Computed values

At the B2GP-PLYP-D3(BJ)//ωB97X-D3(BJ) level, the reaction MnO₂(g) + e⁻ → MnO⁻(g) + O(g) (remark: not checked against measurements; spin-contaminated) shows an Eth (thermochemical, 0 K) of 2.74 eV.

According to r2SCAN-D4//ωB97X-D3(BJ), the gas-phase dissociative ionization e⁻ + GaMe2Br → GaMe2⁺ + Br + 2 e⁻ (remark: not checked against measurements) has an Eth (thermochemical, 0 K) of 10.13 eV.

According to B2GP-PLYP-D3(BJ)//ωB97X-D3(BJ), the gas-phase ion-pair formation e⁻ + Fe(C4H6)(CO) → Fe(CO)⁻ + 1,3-C4H6⁺ + e⁻ (ligand: butadiene) (remark: not checked against measurements) has an Eth (thermochemical, 0 K) of 10.36 eV.

At the ωB97M-V//ωB97X-D3(BJ) level, the gas-phase ion-pair formation e⁻ + Et2S → CH3CH2SCH2⁺ + CH3⁻ + e⁻ (parent molecule: diethyl sulfide) (remark: not checked against measurements) shows an Eth (thermochemical, 0 K) of 10.21 eV.

At the r2SCAN-D4//ωB97X-D3(BJ) level, the gas-phase dissociative electron attachment e⁻ + Mg(tBu)Cl → Mg(tBu)⁻ + Cl (remark: not checked against measurements) shows an Eth (thermochemical, 0 K) of 3.83 eV.

At the PBE0-D3(BJ)//ωB97X-D3(BJ) level, the gas-phase dissociative electron attachment e⁻ + SiF2(NHtBu) → SiF(NHtBu) + F⁻ (remark: not checked against measurements) shows an Eth (thermochemical, 0 K) of 1.32 eV.

At the B2GP-PLYP-D3(BJ)//ωB97X-D3(BJ) level, the gas-phase dissociative electron attachment e⁻ + HfCp2F2 → HfCp2F⁻ + F (remark: not checked against measurements) shows an Eth (thermochemical, 0 K) of 6.03 eV.

At the CCSD(T)//ωB97X-D3(BJ) level, the gas-phase dissociative electron attachment e⁻ + dmp → CH2NMe2⁻ + C2H4 (parent molecule: 3-dimethylaminopropyl radical) (remark: not checked against measurements) shows an Eth (thermochemical, 0 K) of 0.82 eV.

At the CCSD(T)//ωB97X-D3(BJ) level, the gas-phase reaction e + TiF₃Cl → TiF₂Cl + F⁺ + 2e (remark: not checked against measurements; some of this molecule's thresholds have a large triples correction) shows an Eth (thermochemical, 0 K) of 22.99 eV.

According to B2GP-PLYP-D3(BJ)//ωB97X-D3(BJ), the gas-phase dissociative electron attachment e⁻ + SiI(NMe2)3 → SiI(NMe2)2⁻ + NMe2 (remark: not checked against measurements) has an Eth (thermochemical, 0 K) of 2.18 eV.

According to r2SCAN-D4//ωB97X-D3(BJ), the reaction ZrCl(OH)₃(g) + e⁻ → Zr(OH)₃⁺(g) + Cl⁻(g) + e⁻ (remark: not checked against measurements) has an Eth (thermochemical, 0 K) of 7.91 eV.

According to CCSD(T)//ωB97X-D3(BJ), the gas-phase dissociative electron attachment e⁻ + BH2(NHtBu) → BH2 + NHtBu⁻ (remark: not checked against measurements) has an Eth (thermochemical, 0 K) of 5.03 eV.

At the ωB97M-V//ωB97X-D3(BJ) level, the reaction NSi₂H₆(g) + e⁻ → SiH₃NSiH₂⁺(g) + H⁻(g) + e⁻ (parent molecule: disilylaminyl radical) (remark: not checked against measurements) shows an Eth (thermochemical, 0 K) of 9.77 eV.

At the PBE0-D3(BJ)//ωB97X-D3(BJ) level, the reaction CBrI₃(g) + e⁻ → CBrI₂⁺(g) + I⁻(g) + e⁻ (remark: not checked against measurements) shows an Eth (thermochemical, 0 K) of 6.14 eV.

At the r2SCAN-D4//ωB97X-D3(BJ) level, e + SiF₄ → F + SiF₃+ + 2e (dissociative ionization, gas phase) (remark: not checked against measurements) shows an Eth (thermochemical, 0 K) of 16.09 eV.

According to ωB97M-V//ωB97X-D3(BJ), the gas-phase dissociative electron attachment e⁻ + TeO(OH)2 → Te(OH)2⁻ + O (remark: not checked against measurements) has an Eth (thermochemical, 0 K) of 3.04 eV.

According to r2SCAN-D4//ωB97X-D3(BJ), the gas-phase dissociative electron attachment e⁻ + Hdmap → dmap⁻ + H (parent molecule: 1-dimethylamino-2-propanol, dmap: 1-dimethylamino-2-propoxyl radical) (remark: not checked against measurements) has an Eth (thermochemical, 0 K) of 2.47 eV.

According to CCSD(T)//ωB97X-D3(BJ), the gas-phase dissociative ionization e⁻ + Nb(NtBu)H3 → Nb(NtBu)H2⁺ (rearranged) + H + 2 e⁻ (remark: not checked against measurements; some of this molecule's thresholds have a large triples correction; a ground state's spin is unsure) has an Eth (thermochemical, 0 K) of 10.28 eV.

At the PBE0-D3(BJ)//ωB97X-D3(BJ) level, the reaction IrH(CO)(g) + e⁻ → Ir(CO)⁻(g) + H(g) (remark: not checked against measurements) shows an Eth (thermochemical, 0 K) of 1.50 eV.

According to r2SCAN-D4//ωB97X-D3(BJ), the reaction Pd(O₂CH)₂(g) + e⁻ → Pd(O₂CH)⁺(g) + O₂CH⁻(g) + e⁻ (remark: not checked against measurements) has an Eth (thermochemical, 0 K) of 9.15 eV.

At the CCSD(T)//ωB97X-D3(BJ) level, the gas-phase dissociative electron attachment e⁻ + SiH2(nPr) → SiH(nPr) + H⁻ (remark: not checked against measurements) shows an Eth (thermochemical, 0 K) of 2.13 eV.

According to r2SCAN-D4//ωB97X-D3(BJ), the gas-phase ion-pair formation e⁻ + Zr(CH2tBu)Cl3 → Zr(CH2tBu)Cl2⁺ (rearranged) + Cl⁻ + e⁻ (remark: not checked against measurements) has an Eth (thermochemical, 0 K) of 7.78 eV.

At the r2SCAN-D4//ωB97X-D3(BJ) level, e + AlHBr₂ → Br + AlHBr+ + 2e (dissociative ionization, gas phase) (remark: not checked against measurements) shows an Eth (thermochemical, 0 K) of 11.72 eV.

According to CCSD(T)//ωB97X-D3(BJ), the gas-phase dissociative ionization e⁻ + BH2(NHMe) → BH2⁺ + NHMe + 2 e⁻ (remark: not checked against measurements) has an Eth (thermochemical, 0 K) of 14.07 eV.

At the r2SCAN-D4//ωB97X-D3(BJ) level, the gas-phase ion-pair formation e⁻ + HfCl4(py) → HfCl3(py)⁺ + Cl⁻ + e⁻ (py: pyridine) (remark: not checked against measurements) shows an Eth (thermochemical, 0 K) of 6.76 eV.

At the ωB97M-V//ωB97X-D3(BJ) level, the reaction RuF₂(CO)₄(g) + e⁻ → RuF(CO)₄⁻(g) + F(g) (remark: not checked against measurements; far from the other functionals) shows an Eth (thermochemical, 0 K) of 1.50 eV.

At the ωB97M-V//ωB97X-D3(BJ) level, gas-phase negative ion formation via e⁻ + OsOF₂ → OsOF + F⁻ (remark: not checked against measurements) shows an Eth (thermochemical, 0 K) of 1.37 eV.

According to PBE0-D3(BJ)//ωB97X-D3(BJ), the gas-phase dissociative ionization e⁻ + Me-amd → CH3NCNCH3⁺ + CH3 + 2 e⁻ (parent molecule: the neutral radical of the N,N'-dimethylacetamidinato ligand) (remark: not checked against measurements) has an Eth (thermochemical, 0 K) of 9.74 eV.

At the CCSD(T)//ωB97X-D3(BJ) level, the gas-phase dissociative electron attachment e⁻ + AlH2(SMe) → AlH2 + SMe⁻ (remark: not checked against measurements) shows an Eth (thermochemical, 0 K) of 2.10 eV.

At the ωB97M-V//ωB97X-D3(BJ) level, the gas-phase dissociative electron attachment e⁻ + Mo(EtCp)2H → Mo(EtCp)H + EtCp⁻ (remark: not checked against measurements; a ground state's spin is unsure) shows an Eth (thermochemical, 0 K) of 3.33 eV.

At the r2SCAN-D4//ωB97X-D3(BJ) level, the reaction ClO₂F(g) + e⁻ → ClO₂⁺(g) + F⁻(g) + e⁻ (remark: not checked against measurements) shows an Eth (thermochemical, 0 K) of 9.53 eV.

At the r2SCAN-D4//ωB97X-D3(BJ) level, the reaction AlClBr₂(g) + e⁻ → AlClBr⁻(g) + Br(g) (remark: not checked against measurements) shows an Eth (thermochemical, 0 K) of 1.99 eV.